Simulation summary

r²SCAN gives an In atom (bonded to 6 O; 3.15 Å from the defect) at an O vacancy holding two H (charge +2; as one H on metal and a hydroxyl; the missing O was bonded to 3 In; nearest metals In at 1.9 Å, In at 2.2 Å, In at 2.7 Å, In at 3.1 Å and In at 3.3 Å) in amorphous In-Zn mixed oxide with a molar In-to-Zn ratio of 5:1 (remark: not checked against measurements; a learned potential made the glass; without the cell's charged background, about 0.2 eV higher per unit of positive charge; with the core hole its sign may differ) an In 1s binding energy shift in the initial-state approximation, relative to the In mean in the pristine film of -0.46 eV and an In 1s BE shift (initial state only, same atom, defective minus pristine) of 0.12 eV.

PBEsol on HSE06 geometries predicts that a pair made of Sc at the Zr position and Y at the Zr position in m-zirconium dioxide (charge -1, spin 1/2, about C1 symmetry, nucleus: Sc with 7 O at 2.08 to 2.28 Å, part of the defect, 2.15 Å from the atom with the most spin) (remark: transition-metal guests' couplings missed their lab check; this charge is never the stable one) has an isotropic component of the ⁴⁵Sc hyperfine interaction of -9.62 MHz and a ⁴⁵Sc dipolar hyperfine coupling constant T (A_∥ = a_iso + 2T) of 0.20 MHz.